Calculations on F on S's site in Ag2InBS4 in I-4 with r2SCAN with HSE06 band edges yield a ZPL energy for electron capture by the 0 charge state of 1.17 eV, a reorganization energy for electron capture by the q = 0 defect of 0.93 eV, a mean phonon energy Eph for capture of an electron by the 0 charge state of 21 meV, a Huang–Rhys factor (lower bound) for electron capture in the 0 charge state of 43.3 and a classical electron capture barrier ΔEb (initial charge 0) of 0.02 eV.